Calculated properties

Q: What does r²SCAN give for Y7SbS5 (Cmcm)?
A: The volume per atom is 23.0 Å³ per atom.

Q: What does r²SCAN give for LaRhZn4 (F-43m)?
A: The volume per atom is 16.8 Å³ per atom.

Task: estimate the r²SCAN+U result for SrZnFe(PO4)2 (P-1).
Answer: volume per atom 12.0 Å³ per atom

Task: estimate the r²SCAN result for BaMgAuSn2 (I-4m2).
Answer: volume per atom 27.5 Å³ per atom

Q: What does r²SCAN+rVV10 give for C7H8Br2Pd (Pnma)?
A: The volume per atom is 11.4 Å³ per atom.

Q: What does r²SCAN give for V4GaPN2 (P-6m2)?
A: The volume per atom is 11.3 Å³ per atom.

Q: What does r²SCAN give for Ti2NbSe4 (C2/m)?
A: The volume per atom is 20.3 Å³ per atom.

Q: What does r²SCAN give for NpRuSbH2 (Cmcm)?
A: The volume per atom is 14.0 Å³ per atom.

Q: What does r²SCAN give for Cs3Ac(PO4)2 (P21/m)?
A: The volume per atom is 17.9 Å³ per atom.

Task: estimate the r²SCAN+rVV10 result for RhIn6Sb2 (P-62m).
Answer: volume per atom 24.4 Å³ per atom

Q: What does r²SCAN+U+rVV10 give for Rb2CuBr4 (P4/mmm)?
A: The volume per atom is 36.0 Å³ per atom.

Q: What does r²SCAN give for Na5PS4F2 (Amm2)?
A: The volume per atom is 19.8 Å³ per atom.